Computed values

We ran MACE-MPA-0+D3(BJ) (machine-learned potential) on rhombohedral MnBi₂Se₂Te₂ (R3̄m) and found that its C44 is 24.97 GPa.
We ran PBEsol on a neutral Al vacancy (site 1 of 2) in InAl2N3 (Cmc21) (24-atom cell) (remark: doubtful: it relaxed to a cell whose proportions differ from the given one's by over 8%) and found that its theoretical largest energy gap near the Fermi level is 0.782 eV and its theoretical HOMO-LUMO energy gap ΔE_HL is 0.000 eV.
We ran r²SCAN on the (010) surface of PdNiGeSi (Pmn21) (17.2 Å film) and found that its D(E) averaged from about 0.2 eV below to about 0.2 eV above E_F is 0.400 states/eV per atom.
We ran PBEsol on neutral antimony on the arsenic site (Sb(As)) in cubic ordered InSb₀.₇₅As₀.₂₅ (P4̄3m) (32-atom supercell, elemental reference states) and found that its formation enthalpy is 0.1 eV.
When a film, in (010) orientation, of Cd₂SnO₄ (cadmium tin oxide) (roughly 10 Å in thickness, outermost Cd sites occupied by Mg) is calculated with HSE06@PBE, the ionization potential (IP) is 7.8 eV.
When orthorhombic ordered Sr₁.₅Ca₁.₅Hg₂ (Amm2) is calculated with PET-OMAD-S (machine-learned potential), the incompressibility is 28 GPa.
We ran PBEsol on tin on the antimony site (Sn(Sb)) in cubic ordered InSb₀.₂₅As₀.₇₅ (P4̄3m) (1 in every 4 substituted) (remark: doubtful) and found that its substitution energy is 0.8 eV.
We ran HSE06@PBE on the (112̄0) face of trigonal LuYO₃ (lutetium yttrium oxide) (P3m1) (3.6 Å thick film) and found that its electron affinity is 1.7 eV.